First-principles data

Compound  Symmetry  System  Method  Remark  Result
a shorted capacitor of tetragonal (P4mm) PbZr0.5Ti0.5O3 (001) between Ni(001) electrodes  -  17 cation planes thick, ending in (Zr,Ti)O2, ordered alloy, fcc Ni strained to fit the film, abrupt single-domain model  r2SCAN+rVV10  this method missed its lab check; carriers spilled into the film in r2SCAN+rVV10, so barriers and fields reflect a pinned band edge, not the interface; includes any change in the interface's bonding  change in electron barrier height on polarisation reversal (pointing away from the electrode minus towards it) 1.69 eV; effective screening length of the electrodes 0.109 Å
amorphous In-Zn oxide (In:Zn = 1:3)  -  O atom (neighbours Zn at 1.97 Å (which has 4 O), Zn at 2.11 Å (4 O), In at 2.18 Å (5 O), In at 2.26 Å (6 O); 2.54 Å from the defect) at interstitial H (charge -1; as H on metal; nearest metals Zn at 1.6 Å, In at 1.9 Å, Zn at 2.4 Å, Zn at 3.1 Å and Zn at 3.4 Å)  LAK on r2SCAN geometries  such values missed their lab check; a learned potential made the glass; usually not the lowest form at this charge; the sign means little, as η is near 1  nuclear quadrupole coupling constant C_Q of ¹⁷O 1.69 MHz; η_Q 0.95
hydroxylated β-Ga2O3(010) at a terminal OH coverage of 5.8 nm⁻² and a bridging OH coverage of 5.8 nm⁻²  -  C atom (in C6H18N3Ti; bonded to 3 H and N; one of 6 alike) of the adsorbed product of the step O-H* + Ti(NMe2)4 → O-Ti(NMe2)3* + HNMe2, coverage 0.73 per nm²  HSE06 ΔSCF on r2SCAN+rVV10 geometries  its lab check passed, but had no case like this; the product may have lower forms  C 1s binding energy (referenced to the vacuum level of the adsorbate-free surface, calibrated to one measured line) 290.56 eV
Ta(110) with 0.8 Br per nm² on its terrace  -  etch step *Ta + *Br → TaBr(g) (the Ta is an adatom, and takes Br from the terrace), 1.23 nm² cell  r2SCAN+rVV10  not checked against measurements; the open-shell product is less sure  ΔE_rxn including desorption of the products 7.32 eV
amorphous oxide of In and Ga in the atomic ratio 2:1  -  In atom (bonded to 6 O; 3.12 Å from the defect) at interstitial H (charge +1; as a hydroxyl; nearest metals In at 2.5 Å, In at 2.7 Å, Ga at 2.7 Å, In at 2.7 Å and In at 2.9 Å)  DFT (r2SCAN)  such values missed their lab check, which had only other elements; a learned potential made the glass  ¹¹⁵In NMR quadrupolar coupling parameter C_Q -188 MHz; η_Q 0.69
clean nickel (111) surface  -  ordered monolayer of the phosphonic acid C8H19O3P (R-PO(OH)2 → RPO3H* + ½ H2, R = octyl), 3.21 molecules per nm², 1 per cell  rev-vdW-DF2  not checked against measurements; uncertain by about 0.2 μB  ΔM_spin of the FM slab upon adsorption 0.1 μB per molecule
alpha-cristobalite SiO2 (101) surface carrying 4.9 × 10¹⁴ single silanols/cm²  -  band of the Si-O stretch of OH bonded to Si (mixed with the bend of OH bonded to Si; motion of the slab's own bonds; 6 modes per cell) at the reacting site after the step Hf-O-H* + TiCl4 → Hf-O-TiCl3* + HCl (earlier: HfCl4 binds at O-H and loses Cl as HCl, then H2O replaces the grafted group's Cl with OH, releasing HCl (three times)), 1.6 nm² cell  rev-vdW-DF2  the product may have lower forms  average bond length for the stretching mode 1.631 Å
cubic CoTi intermetallic  Pm-3m  bound C–vacancy pair, with the vacancy on the Ti site,, C next to 2 Co and 4 Ti, one Co atom moved from its own site to a site of Ti, including the vacancy's formation, C taken from CH4 with release of H2, removed Ti referred to the pure element  RPBE on rescaled r2SCAN geometries  not checked against measurements; run without spin, though r2SCAN and PBEsol would make the crystal ferromagnetic; the whole cell distorts, so it may depend much on the cell's size; the whole cell distorts around the lone vacancy, so it may depend much on the cell's size; a site further from the vacancy may bind it more  E_sol (no ZPE) 1.96 eV; impurity solution energy after r2SCAN zero-point correction 1.43 eV
near-interface V_N, SiO2 on the polar faces of GaN  -  1.3 Å into the GaN from interface 1, the Ga face, (0001), of GaN against SiO2  TASK  one site in one model; a metastable level in HSE06; the defect moves or rebonds away from this site; includes a wider rearrangement of the stack; an unsure charge correction; the same calculation in HSE06 missed its lab check  thermodynamic charge transition level ε(+3/+2) referenced to the GaN valence band maximum 1.78 eV; thermodynamic charge transition level ε(+2/+1) referenced to the GaN valence band maximum 1.76 eV
Nb(CH3)3Cl2 + SiH3N(CH3)2 → Nb(N(CH3)2)(CH3)2Cl2 + SiH3CH3 (ligand exchange, gas phase)  -  -  PW6B95-D3(BJ)//ωB97X-D3(BJ)  not checked against measurements  Δ‡H at 298 K (singlet PES, referenced to separated reactants) 64.4 kJ/mol
bare Co(0001) surface  -  Hf atom (bonded to 10 C and 2 Cl, and to 2 Co of the surface) of intact adsorbed HfCp2Cl2, coverage 1.19 per nm²  PBEsol ΔSCF on r2SCAN+rVV10 geometries  its lab check passed, but had no case like this; its calibration, in a metal, may not carry over; less sure for a transition metal in a compound  Hf 4f7/2 core-level binding energy relative to E_F (calibrated against one experimental peak) 16.18 eV
SiO2-covered Si3N4  -  Si atom (bonded to 4 N at 1.66 to 1.84 Å; 2.9 Å from the defect's centre; 4.5 Å into the amorphous Si3N4 from the other interface) at a Si dangling bond (backed by three N) with Sb in place of the Si (charge 0; 6.6 Å into the amorphous Si3N4 from the interface) in a stack  PBEsol ΔSCF on HSE06 geometries  atoms' shifts narrowly missed their lab check; one small model of the interface; the frozen core made Si's shifts 12% too large in test molecules  ΔBE(Si 2p) vs. the interior mean of defect-free amorphous Si3N4 -0.21 eV; initial-state contribution to the Si 2p core-level shift relative to the mean line position inside defect-free amorphous Si3N4 -0.23 eV; core-hole relaxation contribution to the Si 2p chemical shift vs. the defect-free a-Si3N4 interior average 0.02 eV
Ni(CH2CHCH2)* → Ni(CH2CHCH)* + H* on Al/Ni-terminated NiAl(110) with 6.4 preadsorbed Al(CH3) per nm²  -  0.94 nm² cell  r2SCAN+rVV10//rev-vdW-DF2  the same calculation in rev-vdW-DF2 missed its lab check on clean surfaces' barriers; the layer rearranges into a higher form than its reference, and a lower one may exist; an adsorbed state may be short-lived  E_TS − E(separately adsorbed products) 0.33 eV
F in-diffusion saddle point for the mixed Ni–Si termination of NiSi(010)  -  axes b < a < c, 1.7 F atoms/nm², between its most stable site on the surface and that up to 2.15 Å deep  rev-vdW-DF2  the saddle leads to a state with a displaced host atom  z(F) − z(top atoms of clean surface) -2.07 Å; nearest F–Si separation 1.74 Å; nearest F–Ni separation 2.14 Å; partial charge on F from Bader analysis -0.88 e
reaction Cu(CH3N(CH2)CH2CH(CH3)O)(dmap)* → Cu(dmap)* + CH3N(CH2)CH2CH(CH3)O* on Al/Cu-terminated θ-CuAl2(101)  -  dmap: 1-dimethylamino-2-propoxide  optB88-vdW//rev-vdW-DF2  this method puts whole depositions too far uphill; the surface itself rearranges  reaction energy relative to isolated adsorbed species, without coadsorbate interactions -1.11 eV
Mo(C6H6)(CO)2···HCl precursor complex on the gas-phase oxidative-addition pathway to MoH(C6H6)Cl(CO)2  -  singlet  ωB97X-D3(BJ)  -  entropy difference ΔS vs. free reactants (298 K, 1 bar) -129.0 J/(mol K); overall charge on the first reactant's atoms by Hirshfeld (stockholder) partitioning -0.18 e
gaseous Mn(MeCp)(CO)3  -  name: tricarbonyl(methylcyclopentadienyl)manganese  binary-encounter-Bethe (BEB) theory on Hartree-Fock orbitals with an ωB97M-V threshold  not checked against measurements; its ionization threshold is unsure  total ionization cross section at an incident electron energy of 8 eV 0.0520 Å²; total ionization cross section at an incident electron energy of 10 eV 0.662 Å²
N on O's site near the interface of amorphous HfO2 on amorphous SiO2  -  1.3 Å into the amorphous HfO2 from interface 1, at a site bonded to 3 Hf  DFT (r2SCAN)  one site in one model; includes a wider rearrangement of the stack; the same calculation in HSE06 missed its lab check  E_t − E_v (+2/-1), a-HfO2 1.36 eV
one Sc atom filling a single Si vacancy in the uppermost plane of the Co/Si-terminated CoSi (100) facet  -  -  RPBE on rescaled rev-vdW-DF2 geometries  the same calculation in rev-vdW-DF2 missed its lab check on pure metals; the clean slab may be magnetic  substitution energy E_sub (Sc on the Si site, elemental solid reference states) -0.15 eV
aluminum fluoride (AlF3)  -  knocked-on fluorine atom, α-AlF3 structure, bonded to 2 Al, 176-atom cell at 0 K, kicked about 3° off [0001], 54° from pointing at a bonded neighbour, on a line that passes 0.8 Å from the F atom 4.1 Å ahead  r2SCAN molecular dynamics  not checked against measurements  threshold displacement energy for any permanent damage 15.0 eV; displacement threshold energy E_d for creating a Frenkel pair of any atom 15.0 eV
reaction Pt(CH3)2(Cp)* → Pt(CH3)(Cp)* + CH3* on Pt(111)  -  -  rev-vdW-DF2  this method missed its lab check; an adsorbate's ring lies on the surface, and has nearly left its metal  activation energy (E_a) relative to the adsorbed reactant state 0.58 eV
hexagonal ruthenium (Ru)  P63/mmc  substitutional-interstitial Mo-O pair (Mo on the Ru site), 96-site supercell, 1.92 Å apart, sharing no host neighbours, O beside 3 Ru  DFT (r2SCAN)  not checked against measurements  binding energy (positive for attraction) 0.496 eV
cubic strontium oxide (SrO)  Fm-3m  cleavage along the (111) plane, cut between atomic planes 1.49 Å apart, with Sr outermost on one side and O on the other  DFT (r2SCAN)  -  normal traction T_n at rigid opening δ = 0.15 Å 12.6 GPa; normal traction T_n at rigid opening δ = 0.3 Å 22.9 GPa; normal traction T_n at rigid opening δ = 0.45 Å 30.9 GPa; normal traction T_n at rigid opening δ = 0.6 Å 36.6 GPa; normal traction T_n at rigid opening δ = 0.8 Å 41.0 GPa; normal traction T_n at rigid opening δ = 0.98 Å 42.2 GPa
Mo at the (114)[1-10] Σ9 STGB of bcc W  -  substituting for W, 2.35 solute atoms per nm²  LAK + Landauer transport  the same calculation in r2SCAN missed its lab check on pure metals' clean boundaries; may not be converged  ΔRA relative to the clean boundary 0 fΩ m²; RA 1.55 fΩ m²; ⟨R⟩, average electron reflection probability 54.2 %; conductance per area from the Landauer formula 0.3505 ×10¹⁵ S/m²